crystal, symmetry, method, photon energy at which the absorption coefficient reaches 1 μm⁻¹ [eV]
CdRbAs, "P63/mmc, no. 194", "r²SCAN+rVV10 with independent particles and r²SCAN+rVV10's gap, where absorption reaches 1 per μm", 0.24